Calculated properties

1. antipolar orthorhombic (Pbca) ZrO2 with Al on 3.12% of the cation sites, Sc on 3.12% of the cation sites and compensating vacancies on 1.56% of the O sites, stress-free, one quasi-random Zr30AlScO63 cell: r2SCAN+rVV10 effective number of nearest neighbors of Al 4.9, mean interatomic distance from Al to its bonded neighbors 1.905 angstrom, effective number of nearest neighbors of Zr 6.7, mean interatomic distance from Zr to its bonded neighbors 2.144 angstrom, effective number of nearest neighbors of Sc 6.8, mean interatomic distance from Sc to its bonded neighbors 2.177 angstrom
2. bare NiSi(010), in the setting Pnma, whose b is the shortest axis, C atom (in C3H9Si; bonded to 3 H and Si; one of 3 alike) of reacted SiMe3Cl (split into C3H9Si (on Si) and Cl (on Si)), coverage 0.89 per nm²: r2SCAN on r2SCAN+rVV10 geometries (remark: the thin slab distorts; the surface is metastable, as it has a lower form; other products may be lower) Bader charge on C in the ground state -0.77 e, Bader charge on C in the core-hole state, including the charge of the hole -1.41 e, ΔN_Bader of the adsorbate (core-hole state minus ground state, overestimates charge transfer) 0.75, CLS_max − CLS_min for C 1s over like atoms (initial state) 0.10 eV
3. amorphous InGaZnO4 of low density (4.75 g/cm³), Ga atom (bonded to 4 O; 3.18 Å from the defect) at an O vacancy holding one H (charge +1; as H on metal; the missing O was bonded to 1 In, 1 Ga and 1 Zn; nearest metals Zn at 1.8 Å, Ga at 2.2 Å, In at 2.2 Å, Ga at 3.2 Å and Zn at 3.7 Å): HSE06 on r2SCAN geometries (remark: such values missed their lab check; a learned potential made the glass) ⁷¹Ga quadrupole coupling C_Q (eQV_zz/h) 25.4 MHz
4. gas-phase TaFCl2 fragmenting into TaFCl and atomic chlorine: PBE0-D3(BJ)//ωB97X-D3(BJ) (remark: not checked against measurements; a ground state's spin is unsure) bond dissociation energy at 0 K 4.80 eV
5. vacuum-separated Hf0.5Zr0.5O2 (100) slab containing 6 cation planes and constructed from the non-centrosymmetric orthorhombic structure (space group Pca2_1), polar c axis, alternating Hf and Zr planes, 1×2 supercell, clean surfaces: r2SCAN+rVV10 (remark: not checked against measurements; the k-mesh can miss a band edge) IP of the P+ surface 7.39 eV, IP on the negative side of the polarization 7.58 eV, electron affinity of the positive polar surface 3.50 eV, EA (negative polar face) 3.70 eV, computed band-gap energy (counting any surface states) 3.9 eV
6. C–O bond scission in CO* to give C* + O* on Ru(0001) at a precoverage of 11.8 O nm⁻², slab cell with a surface area of 1.02 nm²: r2SCAN+rVV10//rev-vdW-DF2 (remark: the same calculation in rev-vdW-DF2 missed its lab check on clean surfaces' barriers) barrier height from the adsorbed reactant to the transition state 4.05 eV, reverse barrier height, E_b,rev, from products at infinite separation on the surface 1.76 eV, TS energy vs. gas-phase reactant 2.23 eV, difference in gas-referenced transition-state energy between the covered and clean surfaces (covered − clean) 2.38 eV
7. the reaction SiF3CH3* → SiF2CH3* + F* on Si-terminated TaSi2(10-12): harmonic transition-state theory on r2SCAN+rVV10//rev-vdW-DF2 (remark: the same calculation in rev-vdW-DF2 missed its lab check on barriers) log10 k_fwd (s⁻¹) at 200 °C 2.8, log10 k_fwd (s⁻¹) at 300 °C 4.4, log10 k_fwd (s⁻¹) at 400 °C 5.5, log10 of the reverse rate coefficient in s⁻¹ per surface site at 300 °C, for unit coverages of the reacting species 5.1, log10 of the reactive sticking coefficient at 300 °C -8.4
8. O vacancy with added N near the amorphous HfO2/amorphous In3GaZn2O8 interface, z = 0.5 Å into amorphous In3GaZn2O8, with z = 0 at interface 1: TASK (remark: one site in one model; one charge is only metastable; the glass itself may hold the carrier; includes a wider rearrangement of the stack; the same calculation in HSE06 missed its lab check) E_t − E_v (+4/+3), a-In3GaZn2O8 -0.48 eV
9. polar Pca2₁ phase of ZrO2 with 6.25 cat.% Ga and F on 3.12% of anion sites, unstressed, disorder represented by a single Zr30Ga2O62F2 quasirandom cell: LDA (remark: not checked against measurements) Hill average of the bulk modulus, K_H 212 GPa, shear modulus G (VRH) 99 GPa
10. 2×1-reconstructed Si(001), otherwise Cl-terminated, reaction H* + H* → H2(g) (recombinative desorption) at the two atoms of one dimer (Ge-H and Ge-H), in-plane supercell area 2.36 nm²: rev-vdW-DF2//r2SCAN+rVV10 (remark: r2SCAN+rVV10 missed its lab check on barriers) activation barrier 2.03 eV, reverse barrier from the adsorbed products 0.96 eV
11. SiHI3* dissociation to SiHI2* + I* on the CoSi(100) surface exposing both Co and Si: harmonic transition-state theory on rev-vdW-DF2 (remark: this method missed its lab check on barriers; the barrier may be too low, as DFT didn't follow the whole path; it probably has a faster way to split) log10 of the reverse rate coefficient in s⁻¹ per surface site at 300 °C, for unit coverages of the reacting species 4.7, log10 of the reactive sticking coefficient at 300 °C 0.0
12. monoclinic HfO2 (space group P21/c), interstitial Ta: r2SCAN with HSE06 band edges (remark: a lower state may be missing) maximum stable charge state 5 e, minimum stable charge state -1 e